Computed values

According to r2SCAN meta-GGA, rock-salt iron mononitride (remark: not the ground state; doubtful: it includes the strain energy of another functional's geometry) has a formation energy of 0.19 eV per atom.
At the DFT (PBE) level, cubic Ba₂AlTaO₆ (barium aluminum tantalate) (Fm3̄m) (remark: doubtful: it includes the strain energy of another functional's geometry) shows a formation energy of -3.08 eV per atom.
At the RPBE level, tetragonal Pb₃HfTi₂O₉ (P4mm) (remark: doubtful: it includes the strain energy of another functional's geometry) shows a formation energy of -2.28 eV per atom.
At the PBEsol+D3(BJ) level, AsAlO3 (R3m) shows a formation energy of -2.15 eV per atom.
According to DFT (PBEsol), ZrWN2 (P-6m2) has a formation energy of -0.93 eV per atom.
At the DFT-LDA level, tetragonal WCo₇ (P4/mmm) (remark: doubtful: it includes the strain energy of another functional's geometry) shows a formation energy of -0.02 eV per atom.
At the DFT (PBE) level, rhombohedral CoAl (cobalt monoaluminide) (R3̄m) shows a formation energy of -0.25 eV per atom. Measurements on CoAl (Pm-3m) find a formation enthalpy of -26.4 kcal/mol (298 K).
At the LAK level, tetragonal Hf₂GeO₆ (I4/mmm) (remark: doubtful: it includes the strain energy of another functional's geometry) shows a formation energy of -2.87 eV per atom.
At the DFT-LDA level, monoclinic In₄Al₂B₂Sb₃As₅ (C2) shows a formation energy of 0.01 eV per atom.
According to PET-OMAD-S (machine-learned potential), tetragonal ordered SnS₀.₅Se₀.₅ (P4/mmm) has a formation energy of -0.44 eV per atom.
According to DFT (PBE), cubic KLaZrBiO₆ (F4̄3m) (remark: doubtful: it includes the strain energy of another functional's geometry) has a formation energy of -2.14 eV per atom.
At the PBE+U level, tetragonal FeMnVO₆ (P4₂nm) shows a formation energy of -1.93 eV per atom.
At the DFT-LDA level, trigonal WNbS₃Se (P3m1) (remark: doubtful: it includes the strain energy of another functional's geometry) shows a formation energy of -1.01 eV per atom.
According to PBE+U, InCr2Fe3O9 (Cmcm) has a formation energy of -1.92 eV per atom.
According to rev-vdW-DF2, orthorhombic AlPTe₄ (I222) has a formation energy of -0.01 eV per atom.
At the r2SCAN meta-GGA level, orthorhombic Pb₄FeTaO₈ (Cmmm) (remark: doubtful: it includes the strain energy of another functional's geometry) shows a formation energy of -1.78 eV per atom.
According to DFT-LDA, trigonal ordered NbS₀.₅SeTe₀.₅ (P3m1) has a formation energy of -0.87 eV per atom.
According to DFT (PBE), trigonal ordered Ga₀.₅Al₀.₅As (P3m1) (ordered P3m1 structure with 33% unlike-atom pairs) has a formation energy of -0.41 eV per atom.
At the MACE-MPA-0 (machine-learned potential) level, cubic CuIr₂P₂I₂ (F4̄3m) shows a formation energy of -0.14 eV per atom.
According to DFT-LDA, rhombohedral Cu₄SnSb₁₀ (R3m) has a formation energy of 0.36 eV per atom.
According to DFT (PBEsol), tetragonal Rb₄HCl₃ (P4/mmm) has a formation energy of -1.53 eV per atom.
According to LAK, Zr3TiC4 (Pm-3m) (remark: doubtful: it includes the strain energy of another functional's geometry) has a formation energy of -0.89 eV per atom.
According to DFT (PBE), Y3InN4 (C2/c) has a formation energy of -1.22 eV per atom.
According to r2SCAN meta-GGA, CdAgCu (Imma) (remark: doubtful: it includes the strain energy of another functional's geometry) has a formation energy of 0.07 eV per atom.
According to MACE-MPA-0 (machine-learned potential), hexagonal SbPbO₂ (P6₃/mmc) has a formation energy of -0.91 eV per atom.
At the r2SCAN+rVV10 level, tetragonal Y₂CoAl₈ (P4/mmm) shows a formation energy of -0.46 eV per atom.
At the r2SCAN+rVV10 level, monoclinic In₃Ag₅O₄ (C2/m) (remark: doubtful: it includes the strain energy of another functional's geometry) shows a formation energy of -0.28 eV per atom.
At the DFT (PBEsol) level, TaTiW5Mo (R3m) shows a formation energy of -0.07 eV per atom.
According to r2SCAN meta-GGA, hexagonal BiTeF (P6₃mc) (remark: doubtful: it includes the strain energy of another functional's geometry) has a formation energy of -1.22 eV per atom.
At the DFT (PBE) level, tetragonal TaNbS₅ (I4mm) shows a formation energy of -0.61 eV per atom.
At the PET-MAD-S 1.6 (machine-learned potential) level, trigonal Ga₂AsI (P3m1) (remark: doubtful: it includes the strain energy of another functional's geometry) shows a formation energy of -0.17 eV per atom.
According to PBE+U, orthorhombic Mn₂TaNbO₇ (Cmc2₁) has a formation energy of -2.70 eV per atom.